{"compound": "a single Ag adatom on Zn(0001)", "method": "r²SCAN+rVV10", "shortest interatomic distance to Zn at the top of the lowest hopping barrier [angstrom]": 2.54, "height above the topmost atom of the clean surface at the saddle point of the lowest-barrier hop [angstrom]": 2.07, "Bader charge at the saddle point of the lowest-barrier hop [e]": -0.16, "magnitude of the adatom's Hirshfeld spin moment at the transition state of the lowest-barrier hop [μ_B]": 0.00}